Computed values

PET-OMat-S (machine-learned potential) gives Ti2Mn8AlGa (P-4m2) an atomic volume of 12.4 Å^3/atom. DFT (LDA) gives neutral F in an interstitial position in BeCdSe2 (P-4m2) (relative to the pure elements, supercell of 32 atoms) (remark: doubtful: it includes the strain energy of another functional's geometry) an E_f of -2.52 eV. vdW-DF-cx gives a (110) slab of LiMoOsAl (F-43m) (4.3 Å slab) an E_vac − EF of 3.47 eV. DFT-r2SCAN predicts that a (110) slab of LiMgPdSn (F-43m) (9.1 Å slab) has a surface energy per unit area of 0.89 J m-2. DFT-PBEsol predicts that Ca3LaPt2Si2 (Pm) has a D_calc of 6.099 g/cm³, a mean NN distance of 2.693 Å, a length of lattice vector a of 5.595 Å, a b of 4.306 Å, a lattice parameter c of 8.263 Å and an angle β between the conventional lattice vectors a and c of 105.3 deg. DFT-r2SCAN predicts that a (010) slab of ZnWO4 (P21/c) (9.3 Å slab) has a surface energy per unit area of 0.19 J m-2. MS0 gives neutral La on the Al site (site 1 of 4) in SrLa3Al8 (Cm) (36-atom simulation cell) a near-Fermi-level density of states (DOS, window half-width ≈ 0.4 eV) of 0.523 states/eV per atom. DFT-r2SCAN gives neutral Li in an interstitial position in SnGe11 (Pmm2) (24-atom simulation cell) a near-Fermi-level density of states (DOS, window half-width ≈ 0.4 eV) of 0.205 states/eV per atom. DFT-r2SCAN gives NaScAsPO7 (P1) a CBM effective mass of 0.76 m_0. DFT-HSE06 predicts that a neutral Si vacancy (site 2 of 5) in GeSi2 (P-4m2) (48-atom cell, Si-rich) (remark: doubtful: it includes the strain energy of another functional's geometry) has an E_f of 3.49 eV. DFT-PBEsol gives MgSc2Pd4Sn (R-3m) a K0 of 128 GPa. MS-PBEl predicts that the (10-10) surface of TaMoAs2 (P-3m1) (8.6 Å film) (remark: doubtful: it includes the strain energy of another functional's geometry) has a surface energy per unit area of 1.52 J m-2. HISS gives a (110) surface slab of Fe2Ge (thickness of about 11 Å, with substitution of the outermost Fe by Mn) a near-Fermi-level density of states (DOS, window half-width ≈ 0.2 eV) of 0.218 states/eV per atom, a DOS spin polarization near EF of 21.98 % and a highest spin magnetic moment among all atomic sites of 4.003 μ_B. r2SCAN+SOC gives Rh15IrPt20 (Cm) a near-Fermi-level density of states (DOS, window half-width ≈ 0.4 eV) of 1.454 states/eV per atom. DFT-r2SCAN predicts that the neutral Pt vacancy in MgPtCu4 (F-43m) (relative to the pure elements, supercell of 24 atoms) has an E_f of 2.30 eV. r2SCAN+rVV10 predicts that substitutional Ga on the Si site in BaCa2MgSi2O8 (P-3) (1 of 6 replaced) (remark: doubtful: it includes the strain energy of another functional's geometry) has a substitutional energy of 6.40 eV. r2SCAN+D3(BJ) gives Mo3Re2S10 (Cm) an atomic volume of 17.8 Å^3/atom. WC predicts that a (10-10) slab of kotulskite (PdTe) (10.8 Å slab) (remark: doubtful: it includes the strain energy of another functional's geometry) has a surface energy per unit area of 0.57 J m-2. DFT-PBEsol gives HfVPd3Te10 (P1) a length of lattice vector a of 3.814 Å, a b of 7.038 Å and a lattice parameter c of 14.50 Å. HSEsol gives TiTaSn4 (I4/mcm) a near-Fermi-level density of states (DOS, window half-width ≈ 0.4 eV) of 0.441 states/eV per atom. DFT (LDA) predicts that Hg2PCl2 (C2/m) has a calculated largest gap near EF of 1.408 eV and a calculated E_LUMO − E_HOMO of 1.408 eV. MS-B86bl predicts that a (001) slab of TaTi4C5 (I4/m) (8.7 Å slab) has a near-Fermi-level density of states (DOS, window half-width ≈ 0.2 eV) of 0.203 states/eV per atom. rev-vdW-DF2 gives SbAs5S3Se6 (Cm) a strong optical absorption onset E_onset at 10 μm⁻¹ of 1.089 eV, an optical reflectance for 589 nm light of 60.92 %, a real refractive index (589 nm) of 5.908, an imaginary part of the refractive index at 589 nm of 3.571, a real refractive index (193 nm) of 0.833 and an imaginary part of the refractive index at 193 nm of 1.432. DFT-HSE06 predicts that neutral Zn on the Sr site (3-fold site) in Sr2ZnAsBi (P21/m) (30-atom simulation cell) has a calculated largest gap near EF of 0.679 eV and a calculated E_LUMO − E_HOMO of 0.679 eV. DFT-PBEsol predicts that Sn4P7N (R3) has a near-Fermi-level density of states (DOS, window half-width ≈ 0.4 eV) of 0.257 states/eV per atom. HSE12s predicts that Hf substituting for Ti in Ti2SiAs3 (P-4m2) (1 in 8) has a near-Fermi-level density of states (DOS, window half-width ≈ 0.4 eV) of 0.270 states/eV per atom. DFT-PBEsol gives a (11-20) slab of CsAcTe2 (R-3m) (9.7 Å slab) a surface energy per unit area of 0.45 J m-2. DFT-PBEsol gives VCrFe10Pd4 (Cmmm) (remark: doubtful) a K0 of 198 GPa. MACE-MPA-0+D3(BJ) (machine-learned potential) predicts that the neutral Cs vacancy (next to 3 Br and 3 Cl) in Cs3ClBr2 (P-3m1) (relative to the pure elements, supercell of 24 atoms) has an E_f of 3.38 eV. MS1 predicts that neutral H in an interstitial position in Y4Pd3Ge (Pmm2) (relative to the pure elements, supercell of 32 atoms) (remark: doubtful: it includes the strain energy of another functional's geometry) has an E_f of -0.55 eV. DFT-HSE06 gives W2MoTe6 (P-6m2) a calculated largest gap near EF of 1.231 eV and a calculated E_LUMO − E_HOMO of 1.231 eV. DFT-r2SCAN gives a (110) slab of Pd2Cu2Sn (C2/m) (10.1 Å slab) a mean NN distance of 2.567 Å, a slab thickness d between the centres of the outermost atoms of 9.114 Å and a shortest interatomic distance of 2.479 Å.